HSE06 hybrid DFT run on diamond cubic Si (No. 227), complex of a substitutional Sn dopant and a substitutional In dopant, charge 0, spin 1/2, about C3v symmetry, nucleus: Si with 4 Si at 2.34 to 2.36 Å, 7.87 Å from the atom with the most spin, mean of 3 alike finished: Voronoi atomic spin population ρ = 0.013 electrons, site-projected net spin of s character (PAW sphere) = 0.001 electrons, p-projected spin magnetization within the atom's PAW sphere = 0.006 electrons, atomic d spin population ρd (PAW sphere) = 0.001 electrons